DFT results

r2SCAN+rVV10 gives the reaction NMe2* → MeN=CH2* + H* (ligand's decomposition on a metal; following HNMe2 → NMe2* + H) on W(110) clean surface (1.13 nm² supercell) a q_Bader of the reacting C atom at the TS of 0.10 e, a q_Bader of the reacting N atom at the TS of -1.21 e and a q_Bader of the reacting H atom at the TS of -0.13 e.